Computed values

PBEsol on HSE06 geometries run on hafnium oxide (Pca2_1), C–Ta defect pair (C_{O}–Ta_{Hf}), charge 0, spin 1/2, on the O site with 3 Hf at a mean 2.10 Å, about C1 symmetry, nucleus: O with 3 Hf at 2.03 to 2.13 Å, 2.91 Å from the atom with the most spin (remark: this charge is never the stable one; the electron may be partly the host's own) finished: isotropic ¹⁷O hyperfine coupling a = -7.83 MHz, axial ¹⁷O hyperfine coupling b (A∥ = a + 2b) = -2.96 MHz, quadrupole coupling eQVzz/h of ¹⁷O = 1.55 MHz, net spin on the atom (in its Voronoi cell) = 0.019 electrons
HSE06 hybrid DFT run on α-alumina, C–Ga defect pair (C_{Al}–Ga_{Al}), charge 0, spin 1/2, about C1 symmetry, nucleus: O with 1 C at 1.39 Å and 3 Al at 1.97 to 2.18 Å, 1.39 Å from the atom with the most spin (remark: this charge is never the stable one) finished: isotropic ¹⁷O hyperfine coupling a = -14.5 MHz, axial ¹⁷O hyperfine coupling b (A∥ = a + 2b) = -13.7 MHz, quadrupole coupling eQVzz/h of ¹⁷O = -9.09 MHz, field-gradient asymmetry η = 0.22, net spin on the atom (in its Voronoi cell) = 0.067 electrons, net s spin on the atom (in its PAW sphere) = 0.002 electrons
r2SCAN on HSE06 geometries run on monoclinic zirconia (P2_1/c), Pt substituting for Zr (Pt_{Zr}), charge +1, spin 1/2, about C1 symmetry, nucleus: O with 3 Zr at 2.05 to 2.19 Å, 2.79 Å from the atom with the most spin (remark: in a test radical the isotropic part was over 25% off the all-electron value) finished: isotropic ¹⁷O hyperfine coupling a = -5.81 MHz, axial ¹⁷O hyperfine coupling b (A∥ = a + 2b) = -5.28 MHz
DD-PBE0 on HSE06 geometries run on periclase (magnesium oxide), Au substituting for Mg (Au_{Mg}), charge +2, spin 1/2, about D4h symmetry, nucleus: O with 1 Au at 2.02 Å and 5 Mg at 2.15 to 2.26 Å, 2.02 Å from the atom with the most spin, mean of 4 alike finished: isotropic ¹⁷O hyperfine coupling a = -8.18 MHz, axial ¹⁷O hyperfine coupling b (A∥ = a + 2b) = -5.37 MHz, quadrupole coupling eQVzz/h of ¹⁷O = -8.85 MHz, net spin on the atom (in its Voronoi cell) = 0.025 electrons
r2SCAN on HSE06 geometries run on rutile (titanium dioxide), Ga–Ga defect pair (Ga_{Ti}–Ga_{Ti}), charge -1, spin 1/2, about C2 symmetry, nucleus: O with 3 Ti at 1.94 to 2.00 Å, 2.74 Å from the atom with the most spin, mean of 4 alike (remark: this charge is never the stable one; in a test radical the isotropic part was over 25% off the all-electron value) finished: isotropic ¹⁷O hyperfine coupling a = -4.44 MHz, axial ¹⁷O hyperfine coupling b (A∥ = a + 2b) = -4.82 MHz
HSE06 hybrid DFT run on hexagonal La2O3 (P-3m1), Ge on La's site, charge -2, spin 1/2, about C1 symmetry, nucleus: O with 1 Ge at 1.94 Å and 3 La at 2.37 to 2.55 Å, 1.94 Å from the atom with the most spin (remark: this charge is never the stable one) finished: isotropic ¹⁷O hyperfine coupling a = -7.84 MHz, axial ¹⁷O hyperfine coupling b (A∥ = a + 2b) = -9.99 MHz, quadrupole coupling eQVzz/h of ¹⁷O = -2.68 MHz, field-gradient asymmetry η = 0.40, net spin on the atom (in its Voronoi cell) = 0.072 electrons, net s spin on the atom (in its PAW sphere) = 0.001 electrons
r2SCAN on HSE06 geometries run on beta-Ga2O3 (C2/m), Fe on Ga's site, charge -1, spin 2, on the Ga site with 6 O at a mean 2.00 Å, about Cs symmetry, nucleus: O with 3 Ga at 1.84 to 2.04 Å and 1 Fe at 2.10 Å, 2.1 Å from the atom with the most spin, mean of 3 alike (remark: in a test radical the isotropic part was over 25% off the all-electron value) finished: isotropic ¹⁷O hyperfine coupling a = -9.92 MHz, axial ¹⁷O hyperfine coupling b (A∥ = a + 2b) = -2.03 MHz
DD-PBE0 on HSE06 geometries run on quartz-type germanium dioxide, F–Hf defect pair (F_{O}–Hf_{Ge}), charge 0, spin 1/2, about C1 symmetry, nucleus: O with 1 Ge at 1.73 Å and 1 Hf at 1.93 Å, 3.39 Å from the atom with the most spin (remark: this charge is never the stable one) finished: isotropic ¹⁷O hyperfine coupling a = -18.5 MHz, axial ¹⁷O hyperfine coupling b (A∥ = a + 2b) = -1.83 MHz, quadrupole coupling eQVzz/h of ¹⁷O = -5.65 MHz, net spin on the atom (in its Voronoi cell) = 0.027 electrons